DFT results

r²SCAN+SOC run on Sn₄GeTe₄Se [R3m, #160], p-type conduction (remark: The undoped crystal's own electrons and holes change the coefficient by 10 μV/K or more up to 10¹⁸ per cm³ at 300 K, up to 10¹⁹ at 600 K and up to 10²⁰ at 900 K, and the second set's often at heavier doping and lower temperature too. Those values, of which some even have their sign reversed, hang on the gap, and on giving electrons and holes the same relaxation time. r2SCAN usually makes a gap too narrow. HSE06 gives these bands a gap of 0.17 eV) finished: maximum power factor per unit relaxation time (PF/τ) for Seebeck magnitudes ≥ 100 μV/K at 300 K = 2.4 ×10¹⁰ W/(m K² s), maximum power factor per unit relaxation time (PF/τ) for Seebeck magnitudes ≥ 100 μV/K at 600 K = 46 ×10¹⁰ W/(m K² s)
HSE06+SOC run on Ba₄AsPO [Cmcm, #63], p-type conduction finished: maximum power factor per unit relaxation time (PF/τ) for Seebeck magnitudes ≥ 100 μV/K at 300 K = 6.1 ×10¹⁰ W/(m K² s)
HSE06+SOC run on Bi₂TeI [R-3m, #166], p-type conduction finished: peak relaxation-time-normalized power factor at 300 K = 5.0 ×10¹⁰ W/(m K² s), peak relaxation-time-normalized power factor at 600 K = 4.4 ×10¹⁰ W/(m K² s), peak relaxation-time-normalized power factor at 900 K = 3.9 ×10¹⁰ W/(m K² s)
r²SCAN+SOC run on ZnMoN2 [P63mc], holes (remark: The undoped crystal's own electrons and holes change the coefficient by 10 μV/K or more up to 10¹⁹ per cm³ at 300 K, up to 10²⁰ at 600 K and up to 10²⁰ at 900 K, and the second set's often at heavier doping and lower temperature too. Those values, of which some even have their sign reversed, hang on the gap, and on giving electrons and holes the same relaxation time. r2SCAN usually makes a gap too narrow. HSE06 gives these bands a gap of 0.53 eV) finished: peak relaxation-time-normalized power factor at 900 K = 14 ×10¹⁰ W/(m K² s)
HSE06+SOC run on hexagonal GeSb₂Te₄, p-type conduction finished: peak relaxation-time-normalized power factor at 900 K = 71 ×10¹⁰ W/(m K² s)
HSE06+SOC run on Sr₅Bi₂OS [P4/mmm, #123], n-type carriers finished: maximum power factor per unit relaxation time (PF/τ) for Seebeck magnitudes ≥ 100 μV/K at 300 K = 4.3 ×10¹⁰ W/(m K² s), maximum power factor per unit relaxation time (PF/τ) for Seebeck magnitudes ≥ 100 μV/K at 600 K = 12 ×10¹⁰ W/(m K² s), maximum power factor per unit relaxation time (PF/τ) for Seebeck magnitudes ≥ 100 μV/K at 900 K = 33 ×10¹⁰ W/(m K² s)
HSE06+SOC run on Sr₂BN₂Cl [Pnma, #62], p-type conduction finished: peak relaxation-time-normalized power factor at 600 K = 19 ×10¹⁰ W/(m K² s), peak relaxation-time-normalized power factor at 900 K = 20 ×10¹⁰ W/(m K² s)
HSE06+SOC run on Cd₄ZnSe₅ [R3m, #160], p-type conduction finished: peak relaxation-time-normalized power factor at 900 K = 36 ×10¹⁰ W/(m K² s)
HSE06+SOC run on HfTe5 [Cmcm], holes finished: maximum power factor per unit relaxation time (PF/τ) for Seebeck magnitudes ≥ 100 μV/K at 300 K = 8.7 ×10¹⁰ W/(m K² s), maximum power factor per unit relaxation time (PF/τ) for Seebeck magnitudes ≥ 100 μV/K at 600 K = 31 ×10¹⁰ W/(m K² s)
r²SCAN+SOC run on LaAgO₂ [P6₃/mmc, #194], p-type conduction finished: peak relaxation-time-normalized power factor at 900 K = 65 ×10¹⁰ W/(m K² s)
HSE06+SOC run on MgHfF6 [R-3], electrons finished: peak relaxation-time-normalized power factor at 300 K = 2.9 ×10¹⁰ W/(m K² s), peak relaxation-time-normalized power factor at 600 K = 7.9 ×10¹⁰ W/(m K² s), peak relaxation-time-normalized power factor at 900 K = 12 ×10¹⁰ W/(m K² s)
HSE06+SOC run on Cs2NaGaF6 [R-3m], holes (remark: The holes are so heavy that they may hop rather than move in bands, which the calculation assumes) finished: peak relaxation-time-normalized power factor at 300 K = 3.5 ×10¹⁰ W/(m K² s), peak relaxation-time-normalized power factor at 600 K = 4.4 ×10¹⁰ W/(m K² s), peak relaxation-time-normalized power factor at 900 K = 4.7 ×10¹⁰ W/(m K² s)
HSE06+SOC run on WMoSeS₃ [P3m1, #156], p-type conduction finished: peak relaxation-time-normalized power factor at 300 K = 4.3 ×10¹⁰ W/(m K² s), peak relaxation-time-normalized power factor at 600 K = 11 ×10¹⁰ W/(m K² s), peak relaxation-time-normalized power factor at 900 K = 23 ×10¹⁰ W/(m K² s)
r²SCAN+SOC run on BaZnTiSe4 [P4/nbm], holes finished: peak relaxation-time-normalized power factor at 900 K = 25 ×10¹⁰ W/(m K² s)
r²SCAN+SOC run on Na₂CaP₄O₁₂ [P4/nbm, #125], p-type conduction finished: peak relaxation-time-normalized power factor at 900 K = 10 ×10¹⁰ W/(m K² s)
r²SCAN+SOC run on cubic ZrV₂O₇ [Pa-3, #205], p-type conduction (remark: The holes are so heavy that they may hop rather than move in bands, which the calculation assumes) finished: peak relaxation-time-normalized power factor at 300 K = 15 ×10¹⁰ W/(m K² s)
HSE06+SOC run on InS [P-6m2, #187], n-type carriers finished: peak relaxation-time-normalized power factor at 600 K = 9.2 ×10¹⁰ W/(m K² s), peak relaxation-time-normalized power factor at 900 K = 26 ×10¹⁰ W/(m K² s)
HSE06+SOC run on SrNiF₆ [R-3m, #166], p-type conduction finished: peak relaxation-time-normalized power factor at 300 K = 9.0 ×10¹⁰ W/(m K² s), peak relaxation-time-normalized power factor at 600 K = 19 ×10¹⁰ W/(m K² s), peak relaxation-time-normalized power factor at 900 K = 23 ×10¹⁰ W/(m K² s)
r²SCAN+SOC run on Sr3Al4O9 [P-1], holes (remark: The holes are so heavy that they may hop rather than move in bands, which the calculation assumes) finished: peak relaxation-time-normalized power factor at 300 K = 6.2 ×10¹⁰ W/(m K² s), peak relaxation-time-normalized power factor at 600 K = 7.9 ×10¹⁰ W/(m K² s), peak relaxation-time-normalized power factor at 900 K = 8.1 ×10¹⁰ W/(m K² s)
HSE06+SOC run on Sr2CaS3 [P-3m1], holes finished: peak relaxation-time-normalized power factor at 600 K = 27 ×10¹⁰ W/(m K² s), peak relaxation-time-normalized power factor at 900 K = 47 ×10¹⁰ W/(m K² s)
r²SCAN+SOC run on Sr₂ZnO₃ [Pnma, #62], p-type conduction finished: peak relaxation-time-normalized power factor at 300 K = 10 ×10¹⁰ W/(m K² s), peak relaxation-time-normalized power factor at 600 K = 19 ×10¹⁰ W/(m K² s)
r²SCAN+SOC run on Y₄C₇ [P2₁/c, #14], p-type conduction (remark: The undoped crystal's own electrons and holes change the coefficient by 10 μV/K or more up to 10¹⁹ per cm³ at 900 K, and the second set's often at heavier doping and lower temperature too. Those values hang on the gap, and on giving electrons and holes the same relaxation time. r2SCAN usually makes a gap too narrow. HSE06 gives these bands a gap of 1.19 eV) finished: peak relaxation-time-normalized power factor at 600 K = 19 ×10¹⁰ W/(m K² s), peak relaxation-time-normalized power factor at 900 K = 27 ×10¹⁰ W/(m K² s)
HSE06+SOC run on Bi₄Te₅S [Cm, #8], p-type conduction finished: peak relaxation-time-normalized power factor at 600 K = 27 ×10¹⁰ W/(m K² s), peak relaxation-time-normalized power factor at 900 K = 40 ×10¹⁰ W/(m K² s)
r²SCAN+SOC run on Ag2TiO3 [C2/c], holes finished: peak relaxation-time-normalized power factor at 600 K = 15 ×10¹⁰ W/(m K² s)
r²SCAN+SOC run on Bi₂Ge₃S₆ [C2/m, #12], n-type carriers (remark: The undoped crystal's own electrons and holes change the coefficient by 10 μV/K or more up to 10¹⁸ per cm³ at 300 K, up to 10¹⁹ at 600 K and up to 10²⁰ at 900 K, and the second set's often at heavier doping and lower temperature too. Those values hang on the gap, and on giving electrons and holes the same relaxation time. r2SCAN usually makes a gap too narrow. HSE06 gives these bands a gap of 0.38 eV) finished: peak relaxation-time-normalized power factor at 300 K = 4.1 ×10¹⁰ W/(m K² s), peak relaxation-time-normalized power factor at 600 K = 9.1 ×10¹⁰ W/(m K² s), peak relaxation-time-normalized power factor at 900 K = 16 ×10¹⁰ W/(m K² s)
HSE06+SOC run on antipolar orthorhombic ZrO₂, n-type carriers finished: peak relaxation-time-normalized power factor at 600 K = 19 ×10¹⁰ W/(m K² s), peak relaxation-time-normalized power factor at 900 K = 27 ×10¹⁰ W/(m K² s)
HSE06+SOC run on Sb2Te3 [P-3m1], electrons finished: peak relaxation-time-normalized power factor at 900 K = 92 ×10¹⁰ W/(m K² s)
HSE06+SOC run on HgCd₄Te₅ [R3m, #160], p-type conduction finished: peak relaxation-time-normalized power factor at 300 K = 3.3 ×10¹⁰ W/(m K² s), peak relaxation-time-normalized power factor at 600 K = 8.3 ×10¹⁰ W/(m K² s), peak relaxation-time-normalized power factor at 900 K = 15 ×10¹⁰ W/(m K² s)
r²SCAN+SOC run on La₄Ga₂O₉ [P2₁/c, #14], p-type conduction (remark: The holes are so heavy that they may hop rather than move in bands, which the calculation assumes) finished: peak relaxation-time-normalized power factor at 300 K = 3.6 ×10¹⁰ W/(m K² s), peak relaxation-time-normalized power factor at 600 K = 4.3 ×10¹⁰ W/(m K² s), peak relaxation-time-normalized power factor at 900 K = 4.1 ×10¹⁰ W/(m K² s)
r²SCAN+SOC run on Rb3TlO3 [P21/c], holes (remark: The holes are so heavy that they may hop rather than move in bands, which the calculation assumes) finished: peak relaxation-time-normalized power factor at 300 K = 1.9 ×10¹⁰ W/(m K² s), peak relaxation-time-normalized power factor at 600 K = 2.0 ×10¹⁰ W/(m K² s), peak relaxation-time-normalized power factor at 900 K = 2.0 ×10¹⁰ W/(m K² s)
HSE06+SOC run on Ba₅Sb₂OSe [P4/mmm, #123], n-type carriers finished: maximum power factor per unit relaxation time (PF/τ) for Seebeck magnitudes ≥ 100 μV/K at 300 K = 2.6 ×10¹⁰ W/(m K² s), maximum power factor per unit relaxation time (PF/τ) for Seebeck magnitudes ≥ 100 μV/K at 600 K = 6.8 ×10¹⁰ W/(m K² s)
HSE06+SOC run on NbO₂I [Pnma, #62], p-type conduction finished: peak relaxation-time-normalized power factor at 300 K = 13 ×10¹⁰ W/(m K² s), peak relaxation-time-normalized power factor at 600 K = 30 ×10¹⁰ W/(m K² s), peak relaxation-time-normalized power factor at 900 K = 46 ×10¹⁰ W/(m K² s)